crystal, case, theory, remark, "isotropic HFCC (33S) of the atom with the largest spin population, charge state +3 [MHz]"
"near-interfacial V_O defect with one S atom added, a-SiO2 on a-InGaZnO4", 6.4 Å into the amorphous InGaZnO4 from interface 1, HSE06, one site in one model; this method missed its lab check, 50.9